Relaxed structures from a DFT study of these cases:
- a Si vacancy with added 2 H near the interface of HfSiO4 on Si(001)
- a Si vacancy near the interface of HfSiO4 on Si(001)

They can include metastable forms and reference structures, such as a clean host or a free molecule. Learned potentials proposed many of the starting structures, and made any amorphous part.

A periodic cell (H6Hf19O88Si122, charge -1, net moment 1 μB), relaxed in r2SCAN:
235
Lattice="10.8885 0 0 0 10.8885 0 -1.2979 0.0441 32.6726" pbc="T T T"
O 9.252 1.425 0.131
O 1.216 3.937 0.052
O 3.598 6.812 0.062
Si 0.26 5.221 0.448
Si 4.833 5.771 0.429
Si 5.636 10.244 0.431
Si 8.113 2.497 0.629
Si 7.441 8.648 0.61
Si 10.357 0.344 0.682
Si 2.29 2.884 0.738
Si 2.558 7.923 0.717
Si 9.338 4.178 1.723
Si 6.488 1.234 1.757
Si 6.462 6.869 1.779
Si 3.851 9.529 1.838
Si 3.854 4.148 1.896
Si 9.197 9.565 1.872
Si 1.051 1.41 2.031
Si 1.112 6.723 2.052
Si 5.199 2.681 3.142
Si 7.897 5.484 3.077
Si 10.566 8.168 3.214
Si 2.475 10.882 3.217
Si 7.862 0.019 3.271
Si 10.589 2.842 3.278
Si 5.132 8.147 3.262
Si 2.514 5.426 3.378
Si 6.573 4.081 4.488
Si 3.813 1.38 4.567
Si 9.233 1.42 4.59
Si 9.199 6.811 4.556
Si 1.089 9.522 4.559
Si 6.504 9.522 4.607
Si 1.088 4.096 4.675
Si 3.834 6.828 4.684
Si 5.149 0.011 5.947
Si 10.62 0.028 5.908
Si 7.887 2.762 5.945
Si 5.228 5.428 5.928
Si 2.45 2.704 5.973
Si 10.584 5.481 5.952
Si 2.434 8.195 5.976
Si 7.866 8.159 5.953
Si 1.079 1.353 7.331
Si 6.527 1.374 7.281
Si 3.832 4.093 7.28
Si 9.249 4.106 7.329
Si 1.066 6.83 7.306
Si 6.541 6.789 7.343
Si 9.252 9.544 7.263
Si 3.791 9.557 7.342
Si 5.18 2.734 8.632
Si 2.453 5.459 8.627
Si -0.289 8.195 8.641
Si 7.889 10.892 8.632
Si 2.43 0.017 8.719
Si -0.279 2.732 8.686
Si 7.903 5.444 8.719
Si 5.159 8.169 8.682
Si 3.828 1.42 10.015
Si 9.219 1.355 10.024
Si 6.522 4.048 10.04
Si 1.117 4.11 10.017
Si 3.78 6.806 10.033
Si 9.278 6.843 10.035
Si 1.041 9.522 10.043
Si 6.546 9.538 10.027
Si 5.188 0.057 11.349
Si 7.857 2.673 11.428
Si 2.5 2.788 11.396
Si 5.146 5.414 11.36
Si -0.229 5.483 11.376
Si 2.398 8.159 11.395
Si 7.912 8.181 11.403
Si -0.331 10.881 11.394
Si 1.104 1.376 12.63
Si 3.757 9.622 12.623
Si 9.297 4.07 12.654
Si 6.6 6.686 12.659
Si 3.835 4.139 12.845
Si 1.093 6.805 12.836
Si 9.206 9.551 12.83
Si 6.488 1.323 12.86
H 4.606 8.827 13.53
H 5.793 7.452 13.637
Si 2.435 0.054 14.006
Si -0.202 2.74 13.95
Si 7.918 5.341 14.026
Si 5.156 2.735 14.236
Si 2.558 5.572 14.249
Si -0.312 8.171 14.168
Si 7.766 10.785 14.271
Si 9.295 1.408 15.267
Si 1.105 4.077 15.395
Si 9.079 6.824 15.423
Si 1.175 9.555 15.41
Si 3.685 1.364 15.517
Si 6.616 4.068 15.557
Si 3.987 7.018 15.552
Si 6.402 9.411 15.736
Si -0.125 0.193 16.59
Si -0.487 5.304 16.558
Si 5.648 5.871 16.708
Si 8.371 2.95 16.767
Si 2.782 8.531 16.831
Si 2.018 2.459 16.872
Si 7.314 7.546 16.901
Si 4.921 10.786 16.866
O 9.395 4.175 17.209
O 0.89 1.296 17.346
O 3.82 9.689 17.627
H 10.005 10.342 17.629
O 0.299 6.175 17.686
O 5.315 0.886 18.137
O 8.213 2.06 18.101
H 5.268 5.436 18.078
O 2.07 8.22 18.296
O 2.364 2.986 18.37
O 7.653 7.506 18.521
Hf 0.576 7.181 19.299
Si 4.76 1.033 19.635
O 3.129 0.677 19.678
O -0.319 0.478 19.847
O 9.91 8.58 19.785
Hf 3.181 9.433 19.837
Hf 8.83 1.748 19.95
Hf 1.505 2.121 19.977
O 9.806 5.901 20.035
O 4.136 7.758 20.13
O -0.136 3.277 20.162
O 7.514 0.404 20.312
O 5.076 2.472 20.276
O 4.318 5.073 20.271
O 1.923 6.265 20.334
O 1.268 9.252 20.347
Hf 8.246 7.306 20.37
O 8.305 3.656 20.468
Si -0.233 9.866 20.509
O 5.195 10.561 20.48
Si 9.698 4.404 20.74
Si 3.489 6.391 20.751
Si 4.216 3.648 21.027
O 2.674 3.201 21.104
O 7.588 9.002 21.28
Si 6.613 10.38 21.437
O 7.038 6.239 21.678
O 1.367 0.978 21.91
O 9.321 1.685 22.124
O 3.159 9.781 22.07
O -0.636 9.926 22.073
O 9.938 4.742 22.319
O 3.584 6.579 22.337
O 9.281 7.379 22.386
O 4.874 3.913 22.522
O 5.726 9.259 22.612
Si 2.652 0.312 22.719
O 6.901 0.578 22.66
O 3.819 1.374 22.932
Si 8 1.683 23.128
Si 9.641 6.045 23.247
Hf 7.324 8.02 23.198
Hf -0.196 0.419 23.311
Hf 6.533 5.068 23.328
Hf 4.101 8.22 23.305
O 7.292 3.112 23.386
O 5.715 6.979 23.9
O 2.053 8.007 24.03
O 8.232 5.898 24.081
O 1.841 10.917 24.114
Hf 4.586 2.687 24.2
O 0.026 6.183 24.212
O 8.884 1.009 24.363
O 7.82 9.145 24.681
Si 1.328 6.828 24.895
O 5.67 1.294 25.027
O -0.244 10.034 24.96
O 5.616 4.397 25.189
O 2.434 5.679 25.226
O 3.961 9.216 25.165
O 3.018 3.125 25.33
Hf 1.73 9.445 25.716
Hf 8.851 10.332 25.791
Si 2.528 4.396 26.208
O 0.954 7.691 26.216
Si 5.903 1.094 26.589
Si 4.525 9.262 26.687
O 7.443 0.69 26.931
O 1.068 4.273 26.935
O -1.055 1.188 26.958
O 5.648 8.153 27.059
O 5.07 10.716 27.096
Hf 5.709 4.419 27.212
O 1.21 10.634 27.226
O 5.608 2.49 27.312
O 8.982 9.189 27.41
O 3.583 4.615 27.454
O 3.162 9.096 27.53
O 7.63 4.706 27.737
Si 0.209 0.779 27.822
O 1.133 2.017 28.402
O 5.196 6.139 28.65
Si 5.803 7.648 28.618
Hf 8.41 1.096 28.683
Hf 0.602 4.094 28.781
O 9.573 3.206 28.897
Si 8.476 8.896 28.905
Si 8.648 4.597 28.988
O 7.389 7.68 28.992
O 3.541 0.848 29.058
O -0.922 5.611 29.055
O -0.586 0.3 29.187
O 7.842 10.267 29.478
Si 2.314 1.696 29.579
O 5.249 3.803 29.553
O 1.622 5.716 29.639
O 4.913 8.564 29.587
Hf 3.684 5.044 29.695
Hf 3.353 9.775 29.65
O 7.176 2.076 29.787
O -1.083 8.507 29.819
O 2.411 3.309 29.897
O 1.622 8.772 29.923
O 7.724 4.554 30.331
Si 6.55 3.401 30.432
Hf 0.18 7.015 30.393
O 1.581 0.669 30.609
Hf 0.203 10.098 30.737
O 3.984 5.386 31.584
O 3.858 10.262 31.552
O -0.947 6.095 31.715
H 6.57 8.289 31.913
O 6.117 3.191 31.966
O -1.039 10.785 32.039
O 0.406 8.42 32.054
H 1.701 2.226 32.322

A periodic cell (H6Hf19O88Si122, charge +2), relaxed in r2SCAN:
235
Lattice="10.8885 0 0 0 10.8885 0 -1.2979 0.0441 32.6726" pbc="T T T"
O 9.244 1.431 0.148
O 1.206 3.935 0.066
O 3.601 6.819 0.087
Si 0.258 5.227 0.436
Si 4.832 5.769 0.421
Si 5.629 10.242 0.435
Si 8.104 2.507 0.621
Si 7.439 8.645 0.604
Si 10.351 0.349 0.683
Si 2.285 2.877 0.729
Si 2.549 7.928 0.711
Si 9.336 4.185 1.727
Si 6.484 1.236 1.758
Si 6.461 6.869 1.777
Si 3.85 4.144 1.889
Si 3.845 9.526 1.851
Si 9.19 9.564 1.872
Si 1.048 1.413 2.039
Si 1.107 6.724 2.056
Si 5.196 2.683 3.136
Si 7.893 5.488 3.076
Si 10.561 8.173 3.209
Si 2.469 10.882 3.218
Si 7.859 0.024 3.266
Si 10.584 2.846 3.277
Si 5.13 8.141 3.263
Si 2.509 5.419 3.369
Si 6.574 4.078 4.483
Si 3.818 1.376 4.56
Si 9.236 1.414 4.587
Si 9.203 6.806 4.553
Si 1.089 9.517 4.558
Si 6.513 9.515 4.602
Si 1.091 4.089 4.675
Si 3.835 6.815 4.683
Si 5.153 0.009 5.935
Si 10.621 0.022 5.906
Si 7.886 2.759 5.938
Si 5.228 5.415 5.929
Si 10.585 5.48 5.945
Si 2.456 2.698 5.968
Si 2.432 8.187 5.966
Si 7.875 8.161 5.952
Si 1.093 1.338 7.319
Si 6.536 1.361 7.271
Si 3.841 4.072 7.283
Si 9.257 4.095 7.314
Si 1.074 6.819 7.298
Si 6.548 6.783 7.329
Si 3.806 9.541 7.32
Si 9.269 9.534 7.268
Si 5.188 2.709 8.639
Si 2.465 5.454 8.617
Si -0.271 8.184 8.649
Si 7.891 10.881 8.626
Si -0.269 2.723 8.663
Si 7.907 5.439 8.699
Si 5.167 8.166 8.671
Si 2.447 10.888 8.703
Si 9.237 1.341 9.994
Si 3.852 1.366 10.017
Si 6.535 4.041 10.022
Si 1.134 4.092 9.985
Si 3.8 6.794 10.02
Si 9.278 6.829 10.021
Si 1.091 9.498 10.04
Si 6.557 9.52 10.021
Si -0.226 5.46 11.335
Si -0.303 10.87 11.349
Si 7.88 2.673 11.393
Si 2.512 2.763 11.357
Si 5.163 5.414 11.352
Si 2.453 8.143 11.421
Si 7.907 8.162 11.4
Si 5.206 10.895 11.392
Si 1.104 1.376 12.587
Si 9.301 4.071 12.626
Si 6.592 6.686 12.684
Si 3.774 9.601 12.716
Si 6.505 1.354 12.827
Si 3.865 4.087 12.794
Si 1.076 6.79 12.787
Si 9.258 9.529 12.771
H 5.776 7.438 13.674
H 4.53 8.884 13.797
Si -0.197 2.741 13.915
Si 2.414 0.088 13.993
Si 7.937 5.332 14.018
Si 2.474 5.45 14.145
Si -0.293 8.16 14.136
Si 5.181 2.745 14.234
Si 7.88 10.855 14.165
Si 9.337 1.449 15.282
Si 1.078 4.013 15.418
Si 9.124 6.802 15.392
Si 1.162 9.563 15.361
Si 3.697 1.379 15.481
Si 6.645 4.075 15.561
Si 3.586 6.588 15.838
Si 6.91 9.808 16.027
Si -0.129 0.167 16.594
Si -0.457 5.317 16.593
Si 5.653 5.93 16.62
Si 8.389 2.967 16.809
Si 7.393 7.618 16.843
Si 2.711 8.572 16.849
Si 4.951 10.832 16.837
Si 2.034 2.415 16.911
O 9.41 4.197 17.232
O 0.919 1.238 17.316
O 3.952 9.587 17.36
O 0.371 6.225 17.645
H 9.992 10.307 17.618
O 5.278 0.878 18.138
O 8.229 2.027 18.091
H 5.388 5.722 18.071
O 2.011 8.379 18.308
O 2.362 2.948 18.392
O 7.627 7.494 18.452
Hf 0.559 7.206 19.322
O 3.099 0.622 19.638
Si 4.727 1.014 19.644
O 9.871 8.589 19.763
O -0.322 0.448 19.855
Hf 8.822 1.719 19.985
Hf 1.494 2.112 20.048
O 9.803 5.899 19.976
O 4.139 7.76 20.025
O -0.133 3.271 20.14
Hf 3.147 9.44 20.063
O 4.325 5.061 20.237
O 7.474 0.395 20.3
O 5.039 2.456 20.265
O 1.949 6.28 20.27
O 8.306 3.649 20.416
Hf 8.209 7.288 20.363
O 1.215 9.165 20.458
Si -0.276 9.843 20.549
O 5.16 10.552 20.5
Si 9.693 4.404 20.701
Si 3.519 6.4 20.7
Si 4.217 3.653 21.032
O 2.67 3.214 21.122
O 7.557 8.986 21.255
Si 6.594 10.367 21.452
O 7.026 6.228 21.643
O 1.368 0.958 21.921
O 9.303 1.679 22.11
O 3.146 9.786 22.127
O -0.7 9.933 22.099
O 9.935 4.746 22.274
O 3.607 6.632 22.276
O 9.279 7.368 22.311
O 4.879 3.919 22.517
O 5.712 9.243 22.616
O 6.896 0.569 22.661
Si 2.644 0.333 22.782
O 3.82 1.385 22.93
Si 7.995 1.673 23.134
Si 9.654 6.052 23.203
Hf 7.338 8.01 23.198
Hf 6.545 5.043 23.342
Hf -0.212 0.404 23.356
O 7.311 3.115 23.372
Hf 4.135 8.184 23.381
O 5.73 6.965 23.915
O 8.243 5.93 24.039
O 2.079 8.005 24.042
O 1.825 0.051 24.158
Hf 4.569 2.704 24.223
O 0.039 6.205 24.157
O 8.884 1.006 24.363
O 7.827 9.152 24.652
Si 1.331 6.824 24.885
O 5.661 1.308 25.023
O -0.257 10.022 24.974
O 5.618 4.399 25.171
O 2.43 5.667 25.206
O 3.961 9.232 25.189
O 3.002 3.119 25.342
Hf 1.729 9.43 25.759
Hf 8.837 10.322 25.817
Si 2.512 4.398 26.212
O 0.945 7.672 26.21
Si 5.895 1.108 26.589
Si 4.522 9.283 26.713
O 7.43 0.687 26.925
O 1.051 4.286 26.93
O -1.07 1.173 26.953
O 5.648 8.178 27.081
O 5.047 10.745 27.103
Hf 5.702 4.439 27.222
O 5.614 2.51 27.305
O 1.172 10.6 27.264
O 8.953 9.165 27.412
O 3.573 4.622 27.451
O 3.15 9.103 27.54
O 7.616 4.732 27.741
Si 0.188 0.779 27.832
O 1.125 2.017 28.388
O 5.173 6.152 28.649
Si 5.787 7.658 28.638
Hf 8.387 1.11 28.686
Hf 0.587 4.097 28.776
O 9.556 3.219 28.887
Si 8.452 8.897 28.916
Si 8.637 4.613 28.989
O 7.368 7.682 29.024
O 3.538 0.849 29.062
O -0.931 5.624 29.06
O -0.613 0.327 29.203
O 5.242 3.817 29.546
O 7.823 10.276 29.473
Si 2.306 1.699 29.568
O 1.611 5.721 29.636
O 4.889 8.573 29.602
Hf 3.666 5.049 29.688
Hf 3.33 9.783 29.661
O 7.161 2.082 29.803
O -1.099 8.521 29.824
O 2.395 3.311 29.891
O 1.598 8.765 29.926
O 7.716 4.565 30.336
Si 6.539 3.415 30.431
Hf 0.17 7.023 30.373
O 1.575 0.661 30.594
Hf 0.185 10.101 30.729
O 3.976 5.385 31.584
O 3.836 10.264 31.57
O -0.948 6.106 31.72
H 6.571 8.288 31.91
O 6.108 3.21 31.972
O 0.399 8.426 32.061
O -1.038 10.789 32.054
H 1.685 2.211 32.312

A periodic cell (H6Hf19O88Si122, charge +2), relaxed in r2SCAN:
235
Lattice="10.8885 0 0 0 10.8885 0 -1.2979 0.0441 32.6726" pbc="T T T"
O 9.241 1.422 0.149
O 1.204 3.933 0.067
O 3.603 6.814 0.092
Si 0.254 5.225 0.434
Si 4.834 5.767 0.421
Si 5.626 10.236 0.432
Si 8.102 2.5 0.621
Si 7.435 8.64 0.606
Si 10.351 0.342 0.68
Si 2.281 2.875 0.731
Si 2.55 7.924 0.712
Si 9.334 4.178 1.721
Si 6.479 1.231 1.752
Si 6.456 6.868 1.787
Si 3.849 4.141 1.887
Si 3.845 9.522 1.854
Si 9.189 9.56 1.867
Si 1.042 1.41 2.038
Si 1.103 6.722 2.05
Si 5.192 2.677 3.133
Si 7.891 5.482 3.072
Si 10.558 8.166 3.205
Si 2.466 10.879 3.216
Si 7.854 0.016 3.261
Si 10.58 2.843 3.278
Si 5.127 8.142 3.27
Si 2.511 5.423 3.363
Si 6.563 4.079 4.479
Si 9.191 6.81 4.548
Si 3.808 1.378 4.559
Si 9.224 1.416 4.584
Si 1.079 9.517 4.553
Si 6.506 9.528 4.611
Si 1.084 4.097 4.669
Si 3.82 6.814 4.689
Si 5.142 0.016 5.94
Si 10.613 0.024 5.899
Si 7.876 2.763 5.934
Si 5.221 5.415 5.925
Si 10.573 5.484 5.94
Si 7.864 8.156 5.948
Si 2.445 2.699 5.962
Si 2.421 8.191 5.966
Si 1.071 1.35 7.317
Si 6.524 1.383 7.279
Si 3.818 4.078 7.282
Si 9.24 4.104 7.313
Si 1.05 6.823 7.298
Si 6.527 6.791 7.323
Si 9.25 9.549 7.261
Si 3.788 9.551 7.317
Si 7.886 0.012 8.621
Si 5.169 2.724 8.65
Si 2.433 5.448 8.612
Si -0.296 8.194 8.644
Si -0.288 2.73 8.669
Si 7.882 5.452 8.696
Si 5.15 8.17 8.659
Si 2.434 10.89 8.694
Si 3.807 1.383 10.019
Si 9.216 1.361 10.011
Si 1.103 4.099 10.002
Si 6.528 4.064 10.038
Si 3.768 6.809 9.993
Si 9.255 6.827 10.019
Si 1.053 9.534 10.032
Si 6.534 9.536 9.995
Si 5.228 0.029 11.386
Si 7.846 2.684 11.413
Si 2.492 2.767 11.374
Si 5.079 5.427 11.368
Si -0.26 5.475 11.351
Si 2.39 8.101 11.403
Si 7.901 8.231 11.403
Si -0.32 10.884 11.37
Si 6.687 6.598 12.522
Si 3.632 9.699 12.531
Si 1.1 1.373 12.612
Si 9.262 4.09 12.637
Si 3.805 4.1 12.837
Si 1.041 6.774 12.826
Si 9.241 9.569 12.816
Si 6.496 1.363 12.868
Si -0.212 2.758 13.946
Si 2.425 0.053 14.064
Si 7.878 5.368 14.081
Si 7.889 0.019 14.225
Si 5.151 2.756 14.241
Si 2.424 5.439 14.209
Si -0.322 8.167 14.154
H 4.269 7.744 14.335
H 5.748 8.983 14.752
Si 9.323 1.493 15.3
Si 1.036 4.027 15.447
Si 9.089 6.84 15.429
Si 1.116 9.56 15.412
Si 3.683 1.406 15.519
Si 3.777 6.889 15.481
Si 6.578 4.083 15.602
Si 6.634 9.62 15.787
Si -0.157 0.201 16.609
Si -0.507 5.323 16.605
Si 5.608 5.968 16.616
Si 8.353 2.986 16.827
Si 2.729 8.565 16.832
Si 2.007 2.438 16.914
Si 7.341 7.586 16.892
Si 4.921 10.835 16.854
O 0.908 1.249 17.339
O 9.339 4.236 17.262
O 3.872 9.657 17.454
H 9.944 10.345 17.619
O 0.323 6.224 17.654
H 5.119 5.662 17.986
O 5.339 0.863 18.139
O 8.211 2.031 18.099
O 2.071 8.237 18.278
O 2.363 2.971 18.387
O 7.637 7.52 18.491
Hf 0.581 7.188 19.327
O 3.139 0.649 19.636
Si 4.769 1.019 19.643
O -0.316 0.454 19.844
O 9.901 8.577 19.772
Hf 8.835 1.72 19.985
Hf 1.519 2.118 20.047
O 9.82 5.894 20.001
Hf 3.194 9.439 19.997
O 4.161 7.751 20.058
O -0.114 3.271 20.155
O 4.349 5.062 20.244
O 7.495 0.391 20.308
O 5.083 2.463 20.258
O 1.96 6.265 20.301
O 8.323 3.645 20.431
Hf 8.236 7.288 20.387
O 1.255 9.201 20.364
Si -0.243 9.847 20.525
O 5.188 10.548 20.494
Si 9.709 4.399 20.723
Si 3.531 6.389 20.72
Si 4.251 3.649 21.03
O 2.704 3.209 21.119
O 7.59 8.991 21.278
Si 6.615 10.365 21.461
O 7.046 6.227 21.66
O 1.389 0.959 21.907
O 9.325 1.666 22.108
O 3.16 9.774 22.086
O -0.635 9.916 22.085
O 9.945 4.738 22.297
O 3.626 6.604 22.298
O 9.297 7.366 22.338
O 4.905 3.907 22.519
O 5.729 9.245 22.618
O 6.912 0.574 22.666
Si 2.665 0.316 22.753
O 3.84 1.369 22.922
Si 8.018 1.673 23.136
Si 9.666 6.045 23.225
Hf 7.35 8.008 23.212
Hf -0.187 0.397 23.344
O 7.345 3.119 23.376
Hf 6.562 5.04 23.352
Hf 4.144 8.184 23.366
O 5.74 6.967 23.921
O 2.09 8 24.036
O 1.847 0.033 24.132
O 8.254 5.927 24.061
Hf 4.571 2.695 24.217
O 0.053 6.192 24.177
O 8.909 1.002 24.361
O 7.837 9.156 24.663
Si 1.349 6.82 24.889
O 5.674 1.313 25.023
O -0.236 10.02 24.969
O 5.626 4.389 25.174
O 2.449 5.665 25.213
O 3.974 9.225 25.183
O 3.008 3.112 25.341
Hf 1.744 9.43 25.748
Hf 8.859 10.324 25.816
Si 2.523 4.392 26.213
O 0.967 7.674 26.213
Si 5.909 1.106 26.588
Si 4.537 9.279 26.706
O 7.445 0.685 26.923
O 1.062 4.284 26.932
O -1.055 1.176 26.953
O 5.661 8.175 27.079
O 5.059 10.742 27.098
Hf 5.713 4.432 27.221
O 5.63 2.504 27.312
O 1.192 10.607 27.253
O 8.97 9.168 27.413
O 3.583 4.612 27.455
O 3.166 9.101 27.538
O 7.626 4.728 27.743
Si 0.204 0.778 27.828
O 1.137 2.017 28.391
O 5.183 6.149 28.649
Si 5.798 7.656 28.636
Hf 8.4 1.108 28.684
Hf 0.598 4.094 28.777
O 9.567 3.216 28.89
Si 8.463 8.897 28.914
Si 8.647 4.61 28.991
O 7.379 7.681 29.022
O 3.547 0.845 29.064
O -0.922 5.621 29.06
O -0.599 0.321 29.198
O 5.252 3.814 29.549
O 7.835 10.276 29.473
Si 2.316 1.697 29.572
O 1.62 5.719 29.639
O 4.9 8.57 29.603
Hf 3.677 5.047 29.687
Hf 3.338 9.776 29.65
O 7.175 2.079 29.805
O -1.091 8.519 29.826
O 2.408 3.309 29.896
O 1.604 8.764 29.922
O 7.726 4.561 30.338
Si 6.549 3.411 30.431
Hf 0.175 7.02 30.371
O 1.582 0.663 30.599
Hf 0.195 10.101 30.728
O 3.985 5.386 31.587
O 3.835 10.256 31.569
O -0.946 6.105 31.718
H 6.564 8.271 31.915
O 6.112 3.205 31.971
O 0.407 8.425 32.06
O -1.031 10.788 32.054
H 1.682 2.204 32.319

A periodic cell (H6Hf19O88Si122, charge -2), relaxed in r2SCAN:
235
Lattice="10.8885 0 0 0 10.8885 0 -1.2979 0.0441 32.6726" pbc="T T T"
O 3.591 6.821 0.048
O 9.253 1.435 0.125
O 1.219 3.947 0.05
Si 4.827 5.781 0.433
Si 5.635 10.254 0.436
Si 0.258 5.226 0.458
Si 8.112 2.504 0.631
Si 7.44 8.657 0.617
Si 10.355 0.354 0.686
Si 2.291 2.893 0.745
Si 2.555 7.931 0.72
Si 9.335 4.185 1.73
Si 6.489 1.244 1.763
Si 6.46 6.877 1.784
Si 3.848 9.539 1.84
Si 3.854 4.157 1.902
Si 9.199 9.574 1.879
Si 1.051 1.418 2.037
Si 1.112 6.732 2.057
Si 7.898 5.494 3.088
Si 5.202 2.692 3.153
Si 10.568 8.179 3.224
Si 2.476 10.892 3.229
Si 7.865 0.031 3.279
Si 10.591 2.849 3.288
Si 5.132 8.158 3.267
Si 2.515 5.436 3.385
Si 6.576 4.091 4.503
Si 3.818 1.389 4.58
Si 9.236 1.429 4.605
Si 9.202 6.821 4.569
Si 1.093 9.529 4.574
Si 6.506 9.534 4.613
Si 1.091 4.105 4.687
Si 3.836 6.838 4.691
Si 10.624 0.036 5.925
Si 5.231 5.442 5.941
Si 5.157 0.021 5.962
Si 2.457 2.716 5.988
Si 7.889 2.77 5.963
Si 10.591 5.493 5.969
Si 2.44 8.202 5.992
Si 7.868 8.172 5.964
Si 1.093 1.355 7.347
Si 6.533 1.382 7.307
Si 3.844 4.104 7.297
Si 9.252 4.119 7.344
Si 1.075 6.838 7.329
Si 9.259 9.547 7.281
Si 6.543 6.803 7.358
Si 3.805 9.559 7.358
Si 2.447 0.018 8.736
Si -0.271 2.741 8.693
Si 5.191 2.751 8.658
Si 2.479 5.478 8.653
Si 7.905 5.462 8.735
Si -0.284 8.2 8.666
Si 5.169 8.178 8.714
Si 7.888 10.884 8.657
Si 3.86 1.407 10.033
Si 9.225 1.362 10.028
Si 1.128 4.122 10.02
Si 6.505 4.099 10.071
Si 3.799 6.817 10.08
Si 9.251 6.876 10.063
Si 1.075 9.507 10.064
Si 6.553 9.539 10.074
Si 7.857 2.696 11.412
Si 2.518 2.783 11.38
Si -0.234 5.501 11.361
Si -0.307 10.881 11.38
Si 5.143 10.884 11.408
Si 5.223 5.515 11.451
Si 7.839 8.124 11.483
Si 2.484 8.223 11.455
Si 1.162 1.336 12.624
Si 9.303 4.081 12.644
Si 6.484 1.341 12.828
Si 3.858 4.142 12.81
Si 1.1 6.828 12.802
Si 4.014 9.396 12.811
Si 9.221 9.541 12.793
Si 6.409 6.907 12.927
Si -0.175 2.722 13.897
Si 7.882 5.397 13.941
Si 2.544 10.859 13.915
Si 5.166 2.75 14.227
Si 2.461 5.467 14.194
Si -0.298 8.184 14.158
Si 7.875 10.892 14.213
H 4.157 7.908 14.458
H 5.614 9.057 14.816
Si 9.346 1.476 15.28
Si 1.058 4.028 15.396
Si 9.094 6.809 15.378
Si 1.185 9.61 15.368
Si 3.67 1.358 15.469
Si 6.636 4.11 15.513
Si 3.795 6.888 15.541
Si 6.602 9.616 15.801
Si -0.499 5.305 16.55
Si -0.1 0.222 16.594
Si 5.64 5.944 16.598
Si 8.356 2.999 16.759
Si 7.344 7.574 16.832
Si 2.724 8.549 16.811
Si 2.034 2.451 16.86
Si 4.909 10.843 16.863
O 9.37 4.215 17.256
O 0.915 1.295 17.423
O 3.844 9.671 17.575
H 10.018 10.344 17.607
O 0.32 6.171 17.671
H 5.281 5.586 18
O 5.297 0.917 18.146
O 8.192 2.074 18.081
O 2.042 8.263 18.295
O 2.396 3.004 18.354
O 7.643 7.512 18.471
Hf 0.555 7.184 19.276
Si 4.738 1.042 19.639
O 3.111 0.671 19.664
O -0.344 0.479 19.835
O 9.891 8.584 19.767
Hf 3.158 9.434 19.814
Hf 8.809 1.757 19.92
Hf 1.479 2.112 19.907
O 9.784 5.905 20.004
O -0.159 3.276 20.121
O 4.119 7.764 20.117
O 7.498 0.407 20.291
O 5.054 2.474 20.291
O 4.29 5.075 20.259
O 1.904 6.278 20.32
Hf 8.22 7.308 20.321
O 1.25 9.261 20.355
O 8.285 3.662 20.455
Si -0.254 9.868 20.497
O 5.178 10.565 20.469
Si 9.683 4.407 20.706
Si 3.47 6.397 20.736
Si 4.173 3.65 21.016
O 2.637 3.191 21.071
O 7.565 8.999 21.245
Si 6.6 10.382 21.414
O 7.016 6.243 21.649
O 1.344 0.977 21.89
O 9.303 1.693 22.11
O 3.149 9.788 22.059
O -0.669 9.929 22.06
O 9.939 4.746 22.285
O 3.567 6.588 22.323
O 9.262 7.378 22.352
O 4.832 3.926 22.514
O 6.889 0.574 22.642
O 5.716 9.26 22.595
Si 2.631 0.32 22.7
O 3.797 1.383 22.923
Si 7.981 1.686 23.11
Si 9.628 6.045 23.212
Hf 7.314 8.02 23.167
Hf -0.215 0.427 23.288
Hf 6.508 5.075 23.297
Hf 4.087 8.23 23.287
O 7.256 3.109 23.362
O 5.705 6.981 23.878
O 8.219 5.888 24.045
O 2.038 8.013 24.014
O 1.824 0.033 24.098
Hf 4.574 2.692 24.188
O 0.009 6.191 24.185
O 8.862 1.015 24.349
O 7.82 9.138 24.656
Si 1.308 6.834 24.875
O -0.26 10.043 24.944
O 5.659 1.295 25.013
O 5.606 4.403 25.176
O 2.411 5.684 25.213
O 3.949 9.217 25.152
O 3.008 3.133 25.32
Hf 1.716 9.451 25.699
Hf 8.837 10.334 25.773
Si 2.517 4.404 26.198
O 0.931 7.698 26.194
Si 5.89 1.096 26.576
Si 4.506 9.264 26.677
O 7.429 0.69 26.92
O -1.068 1.19 26.948
O 1.059 4.277 26.93
O 5.634 8.157 27.046
O 5.053 10.72 27.08
Hf 5.698 4.423 27.201
O 1.201 10.649 27.201
O 5.594 2.493 27.297
O 3.575 4.626 27.439
O 8.974 9.193 27.395
O 3.144 9.099 27.517
O 7.621 4.708 27.724
Si 0.198 0.783 27.811
O 1.12 2.021 28.396
O 5.189 6.144 28.64
Si 5.795 7.653 28.605
Hf 8.401 1.096 28.672
Hf 0.593 4.101 28.778
O 9.563 3.206 28.886
Si 8.473 8.896 28.893
O 3.53 0.854 29.049
Si 8.639 4.598 28.977
O -0.931 5.611 29.047
O 7.382 7.683 28.972
O -0.593 0.297 29.175
O 5.24 3.806 29.545
O 7.835 10.266 29.465
Si 2.303 1.701 29.573
O 1.613 5.721 29.634
O 4.908 8.572 29.572
Hf 3.677 5.05 29.698
Hf 3.35 9.785 29.66
O 7.165 2.079 29.77
O -1.088 8.507 29.809
O 2.403 3.314 29.886
O 1.62 8.782 29.921
O 7.714 4.556 30.318
Si 6.542 3.401 30.427
Hf 0.175 7.019 30.405
O 1.573 0.674 30.603
Hf 0.194 10.103 30.739
O 3.86 10.269 31.548
O 3.974 5.394 31.579
O -0.951 6.095 31.713
H 6.567 8.304 31.917
O 6.115 3.191 31.959
O 0.398 8.426 32.05
O -1.046 10.798 32.032
H 1.699 2.239 32.323
